YbRh3B2 [P6/mmm]
functional: DFT-r2SCAN
mean atoms-in-molecules (AIM) basin volume for Yb: 14.6 Å^3
mean atoms-in-molecules (AIM) basin volume for Rh: 16.1 Å^3
mean atoms-in-molecules (AIM) basin volume for B: 7.5 Å^3

scandium chromite (ScCrO3) [P2_13]
functional: r2SCAN+U
mean atoms-in-molecules (AIM) basin volume for Sc: 8.5 Å^3
mean atoms-in-molecules (AIM) basin volume for Cr: 8.2 Å^3
mean atoms-in-molecules (AIM) basin volume for O: 12.5 Å^3

La3Pd4Sn6 [Pnma]
functional: DFT-r2SCAN
mean atoms-in-molecules (AIM) basin volume for La: 23.6 Å^3
mean atoms-in-molecules (AIM) basin volume for Pd: 23.0 Å^3
mean atoms-in-molecules (AIM) basin volume for Sn: 24.9 Å^3

Ba2MgAu4Ge3 [P-4m2]
functional: DFT-r2SCAN
mean atoms-in-molecules (AIM) basin volume for Ba: 25.6 Å^3
mean atoms-in-molecules (AIM) basin volume for Mg: 7.3 Å^3
mean atoms-in-molecules (AIM) basin volume for Au: 27.9 Å^3
mean atoms-in-molecules (AIM) basin volume for Ge: 20.2 Å^3